Q: What does r2SCAN+rVV10 give for a ferroelectric o-phase (Pca21) Hf0.5Zr0.5O2 (001) layer between two grounded N-terminated TiN (111) contacts (8 cation planes thick, ordered alloy, rock-salt TiN strained to fit the film, abrupt single-domain model, polarization counted from cubic fluorite, with 1 O removed for each outermost cation at its top interface, polarized toward the top interface) (remark: not checked against measurements; an electrode reconstructed; an electrode reconstructed in the reference capacitor; includes any change in the interface's reconstruction)?
A: The uncorrected energy cost of removing oxygen from the stoichiometric interface, with O2 at 0 K as reference is 3.03 eV per O removed.